{"compound": "Au8Zn2Al", "space_group": "C2/m, No. 12", "method": "DFT (r2SCAN)", "number of electrons in occupied 5d states per Au atom": 9.7, "Au 5d-band center vs. EF (occupied states) [eV]": -4.78, "number of electrons in occupied 3d states per Zn atom": 10, "Zn 3d-band center vs. EF (occupied states) [eV]": -7.73, "number of electrons in occupied 3p states per Al atom": 2.6, "Al 3p-band center vs. EF (occupied states) [eV]": -4.44}